Calculations on Ca6SO2F6 (space group P-31m) with HSE06+D3(BJ) yield a theoretical minimum vertical band gap of 6.043 eV, a hole effective mass (harmonic mean over directions) of 2.516 mₑ, a Hill shear modulus of 46.32 GPa, a Hill-averaged Young's modulus of 118.3 GPa, an elastic constant C11 of 145.9 GPa and an elastic constant C12 of 64.15 GPa.
With HSE06 hybrid DFT, we obtain for BaScSiF (space group No. 129) (remark: doubtful: it includes the strain energy of another functional's geometry) a ΔEf of -1.9 eV/atom.
With r2SCAN meta-GGA, we obtain for AuAlTeSe (space group No. 99) (under 2 GPa pressure) a N(E) within ~0.2 eV of EF of 0.221 states/eV per atom.
Calculations on LiNbCoAl (space group No. 215) with PET-OMat-S (machine-learned potential) yield a ΔEf of -0.2 eV/atom.